Calculated properties

compound	space group	theory	mean atoms-in-molecules (AIM) charge on Bi [e]	mean atoms-in-molecules (AIM) charge on Pt [e]	mean atoms-in-molecules (AIM) charge on Te [e]	mean atoms-in-molecules (AIM) charge on O [e]
BiPtTeO6	P-31c	r²SCAN	2.01	1.52	3.01	-1.09